First-principles data

compound  space group  system  theory  remark  result
trigonal MoVS$_{2}$Se$_{2}$  P3m1  neutral missing Se atom (next to 3 Mo), 24-atom supercell  LDA  -  near-Fermi-level density of states (DOS, window half-width ≈ 0.4 eV) 0.513 states/eV per atom; net spin magnetization integrated over the cell 0.001 Bohr magnetons; largest on-site spin moment 0.000 Bohr magnetons
monoclinic ordered W$_{0.6}$Mo$_{0.4}$Si$_{2}$  C2/m  -  PBE  -  near-Fermi-level density of states (DOS, window half-width ≈ 0.4 eV) 0.127 states/eV per atom
Bi15Sb  R3m  -  LDA  doubtful  near-Fermi-level density of states (DOS, window half-width ≈ 0.4 eV) 0.193 states/eV per atom
orthorhombic ordered Si$_{1.5}$Ge$_{0.5}$C  Imm2  -  r2SCAN+D3(BJ)  -  near-Fermi-level density of states (DOS, window half-width ≈ 0.4 eV) 0.120 states/eV per atom
rhombohedral TiHfCN  R3m  neutral interstitial N, 28-atom supercell  PBE  -  near-Fermi-level density of states (DOS, window half-width ≈ 0.4 eV) 0.274 states/eV per atom
orthorhombic TaMo$_{3}$S$_{8}$  Pmm2  -  r2SCAN  -  near-Fermi-level density of states (DOS, window half-width ≈ 0.4 eV) 0.216 states/eV per atom
ZrTiN2  R-3m  B substituting for N (next to 3 Ti and 3 Zr), 1 in 16  r2SCAN  -  near-Fermi-level density of states (DOS, window half-width ≈ 0.4 eV) 0.348 states/eV per atom
monoclinic TaPt$_{3}$S$_{2}$Se$_{6}$  Pm  -  PBE  -  near-Fermi-level density of states (DOS, window half-width ≈ 0.4 eV) 0.256 states/eV per atom
Fe2AlB2  Cmmm  -  LDA  doubtful: the average over energy may be far from the value at the Fermi level itself, and can even change the other way  near-Fermi-level density of states (DOS, window half-width ≈ 0.4 eV) 0.441 states/eV per atom
hexagonal MoTaS$_{2}$Se$_{2}$  P$\bar{6}$m2  -  PBE+D3(BJ)  doubtful  near-Fermi-level density of states (DOS, window half-width ≈ 0.4 eV) 0.399 states/eV per atom
δ-molybdenum mononitride  P6$_{3}$mc  neutral missing Mo atom (site 2 of 2), 32-atom supercell  PBEsol  -  near-Fermi-level density of states (DOS, window half-width ≈ 0.4 eV) 0.443 states/eV per atom
Ti8C5  R-3m  O substituting for C (site 2 of 3), 1 in 20  r2SCAN  -  near-Fermi-level density of states (DOS, window half-width ≈ 0.4 eV) 0.456 states/eV per atom
fluorite-type CoSi2  Fm-3m  neutral Co-on-Si antisite, 24-atom cell  PBEsol  -  near-Fermi-level density of states (DOS, window half-width ≈ 0.4 eV) 0.410 states/eV per atom; spin polarization near E$_{F}$ -0.48 %; net spin magnetization integrated over the cell 0.847 Bohr magnetons
TiTa3C4  Pmmm  -  r2SCAN  -  near-Fermi-level density of states (DOS, window half-width ≈ 0.4 eV) 0.291 states/eV per atom
CsCl-type MgAu  -  Zn replacing Au, 1/16 substitution  r2SCAN  -  near-Fermi-level density of states (DOS, window half-width ≈ 0.4 eV) 0.275 states/eV per atom
Al  Fm-3m  neutral Al vacancy, 27-atom cell  LDA  doubtful  near-Fermi-level density of states (DOS, window half-width ≈ 0.4 eV) 0.369 states/eV per atom
trigonal TaN (tantalum mononitride)  P$\bar{3}$m1  ε$_{biaxial}$ = -1.5%, strain plane (0001)  PBEsol  -  near-Fermi-level density of states (DOS, window half-width ≈ 0.4 eV) 0.228 states/eV per atom
trigonal ordered Si$_{0.5}$Ge$_{0.25}$Sn$_{0.25}$  P3m1  neutral missing Sn atom, 36-atom supercell  optB88-vdW  -  near-Fermi-level density of states (DOS, window half-width ≈ 0.4 eV) 0.196 states/eV per atom
hexagonal Cu$_{6}$ZnBi  P$\bar{6}$m2  -  r2SCAN  -  near-Fermi-level density of states (DOS, window half-width ≈ 0.4 eV) 0.288 states/eV per atom
monoclinic WTi$_{3}$Si$_{2}$Ge$_{2}$  Pm  -  PBEsol  -  near-Fermi-level density of states (DOS, window half-width ≈ 0.4 eV) 0.600 states/eV per atom
In6GaSb7  R3m  neutral In-on-Sb antisite (site 2 of 7), 42-atom cell  r2SCAN  -  near-Fermi-level density of states (DOS, window half-width ≈ 0.4 eV) 0.148 states/eV per atom
CuSb2GaTe5  P3m1  -  LDA  -  near-Fermi-level density of states (DOS, window half-width ≈ 0.4 eV) 0.359 states/eV per atom
Pt3Al  P4/mbm  neutral Al vacancy, 32-atom cell  PBEsol  -  near-Fermi-level density of states (DOS, window half-width ≈ 0.4 eV) 0.634 states/eV per atom
MgCu4Sn  F-43m  Bi substituting for Sn, 1 in 4  LDA  -  near-Fermi-level density of states (DOS, window half-width ≈ 0.4 eV) 0.212 states/eV per atom
tetragonal SnTe$_{2}$ (tin ditelluride)  I4$_{1}$/amd  neutral missing Te atom, 24-atom supercell  PBEsol  -  near-Fermi-level density of states (DOS, window half-width ≈ 0.4 eV) 0.574 states/eV per atom
trigonal Zr$_{10}$Sn$_{7}$  P$\bar{3}$1m  As replacing Sn (6-fold site), 1/14 substitution  PBEsol  -  near-Fermi-level density of states (DOS, window half-width ≈ 0.4 eV) 0.614 states/eV per atom
Ag9In2Sn  P2/m  Mg substituting for Ag (site 4 of 4), 1 in 18  PBEsol  -  near-Fermi-level density of states (DOS, window half-width ≈ 0.4 eV) 0.293 states/eV per atom
tetragonal LaPd$_{2}$Sb$_{2}$  P4/nmm  Ge replacing Sb (5-fold site), 25% Ge substitution  WC  -  near-Fermi-level density of states (DOS, window half-width ≈ 0.4 eV) 0.475 states/eV per atom
PtSe2  -  Bi substituting for Pt in a sheet, 25% Bi  GFN1-xTB (tight binding)  -  near-Fermi-level density of states (DOS, window half-width ≈ 0.4 eV) 0.366 states/eV per atom
orthorhombic Hf$_{2}$V$_{2}$TiN$_{5}$  Immm  -  PBEsol  -  near-Fermi-level density of states (DOS, window half-width ≈ 0.4 eV) 0.591 states/eV per atom
hcp rhenium  P6$_{3}$/mmc  -  PBEsol  -  near-Fermi-level density of states (DOS, window half-width ≈ 0.4 eV) 0.827 states/eV per atom
tetragonal Pb$_{4}$C$_{3}$Ge  P$\bar{4}$m2  neutral missing Pb atom (next to 4 C), 32-atom supercell  PBEsol  doubtful  near-Fermi-level density of states (DOS, window half-width ≈ 0.4 eV) 0.267 states/eV per atom